r²SCAN+D3(BJ)-ATM gives Mg2RhAu in P4/mmm, No. 123 a formation energy per atom of -0.60 eV atom⁻¹.

PBEsol+DMFT gives V substituting for Ta in TaFe in Pm-3m (1 in 16) a largest long-lived d-shell local moment in the paramagnetic state of 0.895 μ_B and a max. d-shell μ_inst of 1.952 μ_B.

TM gives Y3AlO6 in R-3, No. 148 a calculated max. energy gap near EF of 4.576 eV and a calculated energy separation between the highest filled and lowest empty states of 4.576 eV.

PBEsol predicts that a neutral missing Fe atom in FeCo3B4 in Pm, No. 6 (32-atom cell, chemical potentials of the pure elements) has a defect formation energy of 1.77 eV.

rev-vdW-DF2 predicts that In3GaAl2N6 in C2 has an electron effective mass m* of 0.14 mₑ.

HISS predicts that the (001) surface of NiTi2O5 in Cmcm (4.9 Å film) has an E_vac − E_CBM of 2.07 eV.

LDA predicts that Hf substituting for Y in YNi5B2 in Immm (1 in 4) (remark: doubtful: it includes the strain energy of another functional's geometry) has a substitution energy of -0.03 eV.

PBEsol predicts that La4Zn2In(10-11) surface in R-3m, No. 166 (film thickness 8.9 Å) has an E_vac − EF of 2.88 eV.

rev-vdW-DF2 predicts that Ti2SeS5 in Pm has an excess enthalpy over a mechanical mixture of P21/m TiS3 and P21/m TiSe3 of 2.146 meV atom⁻¹.

HSE06 gives a (110) film of TiAuZn2 (ca. 9 Å thick) an E_vac − EF of 4.55 eV.

HSE12 gives Cu2HgGeSe2Te2(110) surface in Fmm2, No. 42 (film thickness 11.9 Å) a calculated bandgap energy of 0.52 eV.

PBEsol gives a Pt-for-Cu substitution in Nb3Mo3CuAl in R3, No. 146 (substitution level 1/4) an electronic DOS in a window of about ±0.4 eV centered on the Fermi energy of 1.029 states/eV per atom.

r²SCAN+rVV10 gives an Ag-for-Zr substitution in Ruddlesden-Popper Ba2ZrO4 in I4/mmm, No. 139 (substitution level 1/5) a net magnetic moment of the simulation cell (spin only) of 1 μ_B and a maximum local spin moment of 0.370 μ_B.

LDA gives a neutral Pb vacancy (site 1 of 4) in Mg3Pb4S3Se4 in R3m (42-atom cell, from the pure elements) (remark: doubtful: it includes the strain energy of another functional's geometry) a defect formation energy of 1.93 eV.

PBEsol predicts that the (110) surface of VMnFeGa in F-43m (6.0 Å film) (remark: doubtful) has an electronic DOS in a window of about ±0.2 eV centered on the Fermi energy of 0.895 states/eV per atom, a spin polarization near the Fermi level of -37.08 % and a maximum local spin moment of 2.744 μ_B.

PBEsol+DMFT predicts that a Zn-for-Si substitution in TaMn2Si in Fm-3m, No. 225 (substitution level 1/8) has a largest long-lived d-shell local moment in the paramagnetic state of 0.529 μ_B and a max. d-shell μ_inst of 1.900 μ_B.